Simulation summary

At the DFT (LDA) level, HfZr3N2 (Amm2) (remark: doubtful: it includes the strain energy of another functional's geometry) shows an E_f of -1.67 eV/atom.